Calculated properties

[GGA-PBEsol] AgCuZn2 in R-3m, (11-20) surface plane, 8.2 Å film: mean NN distance = 2.523 angstrom, slab thickness between the outermost nuclei = 7.142 angstrom, minimum interatomic distance = 2.412 angstrom
[HSE] Ni2InGa2, slab model of the (10-10) surface, about 11 Å thick (on the ordered crystal's own axes), with Al for the outermost Ga: theoretical bandgap = 0.0 eV
[HSE] ε-Fe3C, neutral Fe vacancy, 24-atom cell, C-rich (remark: doubtful: it includes the strain energy of another functional's geometry): formation energy = 1.7 eV
[SCAN+rVV10] SrBi2O4 in C2/m, Cd-on-Bi substitution (site 1 of 2), 1 in 8: total magnetic moment per cell = 1 μ_B, largest atomic spin magnetic moment = 0.508 μ_B